At the PET-OMat-S (machine-learned potential) level, ZnPt$_2$Ga (#139) shows an elastic constant C44 of 47.60 GPa, a Poisson's ratio (Hill average) of 0.374, a longitudinal speed of sound in a polycrystal of 4.011 km/s, a transverse speed of sound in a polycrystal of 1.800 km/s and an elastic Debye temperature of 245.9 K.